Computed values

Calculations on an unsupported nanowire of diameter 1.27 nm with its axis along [111], made of Cu (Fm-3m, no. 225) (69-atom repeat unit) with PBEsol on rescaled r²SCAN geometries (remark: not checked against measurements) yield an excess energy over the bulk crystal (0 K) of 0.445 eV/atom and an excess energy per nominal surface area (0 K) of 2.00 J/m².